Calculated properties

With WC, we obtain for orthorhombic Si₃Ge₂C₃ [Fmm2, No. 42] a formation enthalpy of 0.29 eV/atom. Calculations on monoclinic Ge₃SiO₈ [C2/m, No. 12] with PBE (remark: doubtful: it includes the strain energy of another functional's geometry) yield a formation enthalpy of -1.81 eV/atom. With revPBE, we obtain for InZnSiN3 [Cc] a formation enthalpy of -0.47 eV/atom. Calculations on a sheet of Ga2TeSe [P3m1] (1 layer) with PBE+D3 (remark: doubtful: it includes the strain energy of another functional's geometry) yield a formation enthalpy of -0.39 eV/atom. With PBEsol, we obtain for trigonal MnNiTe₂ [P-3m1, No. 164] a formation enthalpy of -0.12 eV/atom. With SevenNet-l3i5 (machine-learned potential), we obtain for BaSrLiReO6 [F-43m] a formation enthalpy of -2.32 eV/atom. With MACE-MPA-0 (machine-learned potential), we obtain for tetragonal GeCu₂O₄ [I-42m, No. 121] a formation enthalpy of -1.08 eV/atom. With PBEsol, we obtain for tetragonal Hf₂ZrTiO₈ [I-4, No. 82] a formation enthalpy of -3.49 eV/atom. With r²SCAN+rVV10, we obtain for orthorhombic Sn₂GeSi₅ [Amm2, No. 38] (remark: doubtful: it includes the strain energy of another functional's geometry) a formation enthalpy of 0.09 eV/atom. Calculations on SnSiGeO6 [P1] with r2SCAN yield a formation enthalpy of -2.07 eV/atom. Calculations on Ga5PAs4 [R3m] with MACE-MPA-0 (machine-learned potential) yield a formation enthalpy of -0.36 eV/atom. Calculations on orthorhombic In₂Al₂PSb₃ [Pmm2, No. 25] with revPBE (remark: doubtful: it includes the strain energy of another functional's geometry) yield a formation enthalpy of -0.18 eV/atom.